Calculated properties

At the DFT-r2SCAN level, ordered Ta2.5Nb0.5Mo2 (space group P4/mmm) shows a Ta 5d orbital occupancy per atom of 3.9, an occupied Ta 5d band center relative to the Fermi level of -1.96 eV, a Nb 4d orbital occupancy per atom of 4.3, an occupied Nb 4d band center relative to the Fermi level of -1.72 eV, a Mo 4d orbital occupancy per atom of 5.3 and an occupied Mo 4d band center relative to the Fermi level of -1.96 eV. At the DFT-r2SCAN level, LiPa9O20 (space group P-1) shows a Pa 6d orbital occupancy per atom of 1.4, an occupied Pa 6d band center relative to the Fermi level of -6.82 eV, a Pa 5f orbital occupancy per atom of 1.6, an occupied Pa 5f band center relative to the Fermi level of -3.52 eV, an O 2p orbital occupancy per atom of 4.6 and an occupied O 2p band center relative to the Fermi level of -5.79 eV. According to r2SCAN+U, IrMnCuO6 (space group P-1) has a Cu 3d orbital occupancy per atom of 9.2, a centre of gravity of the occupied Cu 3d states with respect to the top of the valence band of -3.72 eV, a Mn 3d orbital occupancy per atom of 4.8, a centre of gravity of the occupied Mn 3d states with respect to the top of the valence band of -4.45 eV, an Ir 5d orbital occupancy per atom of 6.1 and a centre of gravity of the occupied Ir 5d states with respect to the top of the valence band of -4.96 eV. At the DFT-r2SCAN level, SnCo2Y2GeC (space group Cm) shows an Y 4d orbital occupancy per atom of 2.1, a Co 3d orbital occupancy per atom of 7.8, an occupied Co 3d band center relative to the Fermi level of -2.35 eV, a Sn 5s orbital occupancy per atom of 1.3, an occupied Sn 5s band center relative to the Fermi level of -8.09 eV and a Sn 5p orbital occupancy per atom of 3.0. According to DFT-r2SCAN, GaZnAg2Sr (space group Imm2) has an Ag 4d orbital occupancy per atom of 9.8, an occupied Ag 4d band center relative to the Fermi level of -5.03 eV, a Zn 3d orbital occupancy per atom of 10, an occupied Zn 3d band center relative to the Fermi level of -7.43 eV, a Ga 4s orbital occupancy per atom of 1.6 and an occupied Ga 4s band center relative to the Fermi level of -5.96 eV. At the r2SCAN+rVV10 level, Rb3LaU2S6 (space group C2/m) shows a U 5f orbital occupancy per atom of 3.1, a centre of gravity of the occupied U 5f states with respect to the top of the valence band of -0.45 eV, a S 3p orbital occupancy per atom of 4.8 and a centre of gravity of the occupied S 3p states with respect to the top of the valence band of -3.73 eV. At the r2SCAN+rVV10 level, C19H15N3O (space group P-1) shows a N 2p orbital occupancy per atom of 3.4 and a centre of gravity of the occupied N 2p states with respect to the top of the valence band of -4.44 eV. At the r2SCAN+rVV10 level, HfIn4Te4 (space group R-3) shows an In 5s orbital occupancy per atom of 1.7, a centre of gravity of the occupied In 5s states with respect to the top of the valence band of -3.93 eV, an In 5p orbital occupancy per atom of 1.3, a Hf 5d orbital occupancy per atom of 2.8, a Te 5s orbital occupancy per atom of 1.7 and a centre of gravity of the occupied Te 5s states with respect to the top of the valence band of -11.24 eV. At the DFT-r2SCAN level, Zr2CuIn (space group P4/mmm) shows a Zr 4d orbital occupancy per atom of 3.2, an occupied Zr 4d band center relative to the Fermi level of -1.72 eV, a Cu 3d orbital occupancy per atom of 9.6, an occupied Cu 3d band center relative to the Fermi level of -3.36 eV, an In 5s orbital occupancy per atom of 1.1 and an occupied In 5s band center relative to the Fermi level of -6.16 eV. At the r2SCAN+U level, PuRb2Br4Cl2 (space group C2/m) shows a Rb 4p orbital occupancy per atom of 6.0, a centre of gravity of the occupied Rb 4p states with respect to the top of the valence band of -9.21 eV, a Pu 6d orbital occupancy per atom of 2.3, a Pu 5f orbital occupancy per atom of 4.9, a centre of gravity of the occupied Pu 5f states with respect to the top of the valence band of -1.55 eV and a Br 4p orbital occupancy per atom of 5.4. According to DFT-r2SCAN, In6Ag3Sr2 (space group P-62m) has an Ag 4d orbital occupancy per atom of 9.8, an occupied Ag 4d band center relative to the Fermi level of -5.20 eV, an In 5s orbital occupancy per atom of 1.3, an occupied In 5s band center relative to the Fermi level of -5.39 eV, an In 5p orbital occupancy per atom of 2.3 and an occupied In 5p band center relative to the Fermi level of -2.61 eV. At the DFT-r2SCAN level, SnAuPd6 (space group C2/m) shows a Sn 5p orbital occupancy per atom of 2.4 and an occupied Sn 5p band center relative to the Fermi level of -4.11 eV.